{"compound": "adsorbed CHCHCCHC on the Si termination of C49-TiSi2(021) (indexed with a < c < b)", "method": "rev-vdW-DF2", "minimum adsorbate–surface C–Si distance [Å]": 1.86, "minimum adsorbate–surface C–Ti distance [Å]": 2.17, "longest C-C bond length in the adsorbate [Å]": 1.47, "intra-adsorbate C–H bond length [Å]": 1.10}
{"compound": "adsorbed CH2NCH on Ni/Si-terminated NiSi(111)", "method": "rev-vdW-DF2", "minimum adsorbate–surface C–Si distance [Å]": 1.96, "minimum adsorbate–surface C–Ni distance [Å]": 1.97, "minimum adsorbate–surface N–Si distance [Å]": 1.78, "largest C-H bond length inside the adsorbate [Å]": 1.11, "largest C-N bond length inside the adsorbate [Å]": 1.46}
{"compound": "HCHO adsorbed on Si-terminated NiSi2(111)", "method": "rev-vdW-DF2", "minimum adsorbate–surface C–Si distance [Å]": 1.99, "minimum adsorbate–surface O–Si distance [Å]": 1.69, "intra-adsorbate C–H bond length [Å]": 1.10, "intra-adsorbate C–O bond length [Å]": 1.45}